DFT results

amorphous InGaZnO4 of low density (5.24 g/cm³), Zn atom (bonded to 4 O at 1.90 to 2.06 Å), defect-free, quenched sample 3
functional: LAK on r2SCAN geometries
remark: such values missed their lab check; a learned potential made the glass
quadrupole coupling C_Q of ⁶⁷Zn: 13.3 MHz